Experiment gives CaF2 (Fm-3m) a shear modulus of 42.8 GPa (295.5 K, Hill average of single-crystal constants), a Young's modulus of 110 GPa (295.5 K, Hill average of single-crystal constants), a Poisson's ratio of 0.28 (single crystal, typical value), a C11 of 164.2 GPa (single crystal, 298 K) and a C12 of 43.98 GPa (single crystal, 298 K).
Task: estimate the LAK result for CaF2 (space group Fm-3m).
Answer: isotropic modulus of rigidity 45.7 GPa, E (polycrystalline average) 118 GPa, isotropic transverse contraction ratio 0.292, elastic tensor component C11 176 GPa, elastic tensor component C12 53.5 GPa and elastic tensor component C13 53.5 GPa

Measurements on CrSi2 (P6222) find a formation enthalpy of -24 kcal/mol (C40).
Task: estimate the r2SCAN+D4 result for C40 CrSi2 (space group P6_222).
Answer: E_f -0.30 eV atom⁻¹

Task: estimate the HSE06+D3 result for BaFeF4 (space group Cmc2_1).
Answer: calculated energy gap 4.01 eV

Q: What does r2SCAN+D4 give for Cr23C6 (space group Fm-3m)?
A: The magnetic moment is 0.06 μB/atom.